First-principles data

crystal	system	functional	remark	ionization potential [eV]
TiZr2S6	sheet, +1.2% uniaxial strain in its plane, at right angles to a shortest lattice vector	DFT-r2SCAN	-	6.50
Bi6SSe2Te6	two-dimensional crystal	PBE+D3(BJ)	doubtful	5.40
MoS2	two-dimensional crystal, εxx = +1%, other strain components zero, x ∥ shortest lattice vector	PBE0@PBE	-	6.48
Si4N4Cl3Br	two-dimensional crystal	DFT-HSE06	doubtful	7.20
PtZrTiS6	sheet	DFT-r2SCAN	-	6.47
GeSe	sheet, +3% biaxial strain in its plane	RPBE	doubtful: it relaxed to a cell whose proportions differ from the given one's by over 8%	5.06
GeBiSbTe4	two-dimensional crystal	DFT (LDA)	doubtful	5.38
ordered Cd0.5Zn0.5F2	two-dimensional crystal	DFT-PBE	-	8.81
BiSb3Te6	two-dimensional crystal	AM05	-	4.95
PbSe	two-dimensional crystal, ε_biax = -1% in plane	LAK	-	4.35
HfTiS2Se2	two-dimensional crystal, uniaxial strain εxx = +2.4%, x ∥ shortest lattice vector	DFT-r2SCAN	-	5.85
HfSnS4	two-dimensional crystal	DFT-r2SCAN	-	6.94